First-principles data

Task: estimate the HSE result for monoclinic GaYO3 in C2/c.
Answer: computed largest gap near EF 5.059 eV and computed energy gap between occupied and unoccupied states 5.059 eV